{"formula": "Ba₂CaCu₂ZnO₆", "sg": "No. 123", "xc": "PBEsol", "min. optical phonon freq. at Γ (imag. as negative) [cm⁻¹]": 47.74}
{"formula": "NaBa₂O₆At", "sg": "No. 225", "xc": "mTASK", "remark": "doubtful", "hole effective mass m_h* harmonically averaged over directions [mₑ]": 1.764}
{"formula": "Pb3SeTe2", "sg": "Pmmn", "case": "(010) surface, 9.5 Å film", "xc": "SG4", "remark": "doubtful: it includes the strain energy of another functional's geometry", "specific surface energy [J/m²]": 0.2}
{"formula": "TaRh₂", "sg": "No. 194", "case": "neutral rhodium vacancy (14-fold site), simulation box of 36 atoms", "xc": "HSE06", "D(E) averaged from about 0.4 eV below to about 0.4 eV above E_F [states/eV per atom]": 0.485}
{"formula": "ordered Rb₀.₅K₀.₅Br₀.₅I₀.₅", "sg": "No. 123", "xc": "PBEsol", "volume per atom [Å^3/atom]": 42}
{"formula": "CsVI₃ (101̄0)", "sg": "No. 194", "case": "film thickness 6.9 Å", "xc": "mBEEF", "remark": "not the ground state", "CBM depth below vacuum [eV]": 2.3}
{"formula": "ZnBi₂MnO₆", "sg": "No. 146", "xc": "HSE06", "a-axis lattice constant [angstrom]": 5.533, "c-axis lattice parameter [angstrom]": 13.73}
{"formula": "MgPt₇", "sg": "No. 225", "case": "palladium dopant on a platinum site (next to 12 Pt), 1 out of 28", "xc": "PBEsol", "substitutional energy [eV]": 0.0}
{"formula": "Sc₂NiAg", "sg": "No. 123", "xc": "PET-OMat-S (machine-learned potential)", "single-crystal elastic constant C44 [GPa]": 42.33, "VRH Poisson's ratio": 0.325, "speed of sound (longitudinal, polycrystalline) [km/s]": 4.786, "aggregate shear-wave velocity V_S [km/s]": 2.439, "elastic-constant Debye temperature T_D [K]": 310.1}
{"formula": "AuAg₆Zn₂", "sg": "No. 12", "xc": "r2SCAN", "shortest interatomic distance [angstrom]": 2.635}
{"formula": "SnPt₂S₄Se₂", "sg": "No. 156", "case": "germanium dopant on a tin site, 1 out of 4", "xc": "r2SCAN+D3(BJ)", "a-axis lattice constant [angstrom]": 3.620, "c-axis lattice parameter [angstrom]": 16.45, "doped-site bond distance d_avg, averaged over the 6 nearest neighbours [angstrom]": 2.504, "volume change per atom [%]": -0.902}
{"formula": "Ca2PdAu3In2", "sg": "P3m1", "case": "neutral Au vacancy (next to 3 Au, 4 Ca, 3 In and 1 Pd), 32-atom cell, from the pure elements", "xc": "HSE06", "remark": "doubtful: it includes the strain energy of another functional's geometry", "formation energy E_f [eV]": 1.0}
{"formula": "Sb₂AsS₂", "sg": "No. 12", "xc": "HSE06+D3(BJ)", "calculated widest gap in the density of states around E_F [eV]": 0.387, "calculated ε(lowest unoccupied) − ε(highest occupied) [eV]": 0.387}
{"formula": "AuSn3Sb", "sg": "P21/c", "case": "(010) surface, 8.9 Å film", "xc": "HSEsol", "remark": "doubtful: it includes the strain energy of another functional's geometry", "specific surface energy [J/m²]": 0.5}
{"formula": "NbPt₆Ni₂ (100)", "sg": "No. 12", "case": "film thickness 22.0 Å", "xc": "r2SCAN", "WF [eV]": 5.1}
{"formula": "Bi₃InSb₂Te₉", "sg": "No. 8", "case": "two-dimensional (2D) nanosheet, 2-layer", "xc": "rVV10", "remark": "doubtful", "effective mass of electrons [mₑ]": 0.38}
{"formula": "NbReS₄", "sg": "No. 2", "case": "bismuth dopant on a niobium site, 1 out of 6", "xc": "r2SCAN+rVV10+SOC", "D(E) averaged from about 0.4 eV below to about 0.4 eV above E_F [states/eV per atom]": 0.268}
{"formula": "SrCuGe", "sg": "No. 129", "case": "lithium dopant on a copper site, 1 out of 8", "xc": "LDA", "remark": "doubtful: it includes the strain energy of another functional's geometry", "substitutional energy [eV]": -0.3}
{"formula": "V₂Ti₂O₇", "sg": "No. 12", "xc": "PBEsol+DMFT", "largest local d moment surviving at long times in the paramagnet [Bohr magnetons]": 1.945, "highest instantaneous on-site magnetic moment of the d electrons [Bohr magnetons]": 2.151}
{"formula": "monoclinic Pt₃Si (010)", "case": "film thickness 7.8 Å", "xc": "PBEsol", "specific surface energy [J/m²]": 2.0}
{"formula": "Ta₂Ag", "sg": "No. 2", "xc": "PBEsol", "remark": "doubtful: it relaxed to a cell whose proportions differ from the given one's by over 8%", "D(E) averaged from about 0.4 eV below to about 0.4 eV above E_F [states/eV per atom]": 0.805}
{"formula": "WMoRuPt", "sg": "Pmmm", "xc": "OFR2", "D(E) averaged from about 0.4 eV below to about 0.4 eV above E_F [states/eV per atom]": 0.613}
{"formula": "Zr2Sn3S3Se7", "sg": "Cm", "case": "sheet, 1 layer", "xc": "HSE06+D3(BJ)", "calculated minimum vertical band gap [eV]": 1.302}
{"formula": "TiCo₃ (0001)", "sg": "No. 166", "case": "film thickness 18.4 Å", "xc": "r2SCAN", "remark": "doubtful", "specific surface energy [J/m²]": 2.3}
{"formula": "MnPSe₄", "sg": "No. 12", "case": "two-dimensional (2D) nanosheet, thickness 1 layer", "xc": "rVV10", "D(E) averaged from about 0.2 eV below to about 0.2 eV above E_F [states/eV per atom]": 0.251, "electron spin polarization in an energy window around E_F [%]": 2.56, "maximum local spin moment [Bohr magnetons]": 2.580}
{"formula": "ordered W₀.₆Mo₀.₄SSe", "sg": "No. 8", "xc": "HSE06+D3(BJ)", "calculated band-gap energy [eV]": 1.5}
{"formula": "Fe5Co3Pt2", "sg": "P4/mmm", "xc": "PBEsol", "bulk modulus [GPa]": 217}
{"formula": "MnCoPt₆", "sg": "No. 123", "case": "neutral cobalt vacancy, pure-element reservoirs, 32-atom supercell", "xc": "r2SCAN", "remark": "not the ground state", "formation energy E_f [eV]": 1.1}
{"formula": "Cu₅Ge", "sg": "No. 65", "case": "neutral copper-on-germanium antisite defect, simulation box of 36 atoms", "xc": "v2-sregTM", "D(E) averaged from about 0.4 eV below to about 0.4 eV above E_F [states/eV per atom]": 0.321}
{"formula": "Mg₄RhNi (110)", "sg": "No. 123", "case": "film thickness 8.8 Å", "xc": "HSE06", "remark": "doubtful", "WF [eV]": 4.0}
{"formula": "Ge₃Si₆C (112̄0)", "sg": "No. 160", "case": "film thickness 7.5 Å", "xc": "LDA", "remark": "doubtful: it includes the strain energy of another functional's geometry", "specific surface energy [J/m²]": 1.1}
{"formula": "La2CuAl6Si4", "sg": "R-3m", "case": "(10-11) surface, 7.2 Å film", "xc": "WC", "remark": "doubtful: it includes the strain energy of another functional's geometry", "specific surface energy [J/m²]": 1.3}